DFT results

Formula & Case & Theory & Remark & 0 K formation energy E_f relative to bulk corundum (R-3c) and H2O(g) [meV per cation] & Energy of the crystal that it was cut from relative to the bulk α (corundum, R-3c) phase [meV per cation] \\
\hline
freestanding (001)-oriented film of θ-phase Al2O3 (C2/m, 6 cation layers thick) & indexed with a = 11.8 Å, b = 2.9 Å, c = 5.6 Å, (2×1) slab, each surface with 3 adsorbed H2O per 34 Å² & r2SCAN on r2SCAN+rVV10 geometries & not checked against measurements & -32.9 & 54.6 \\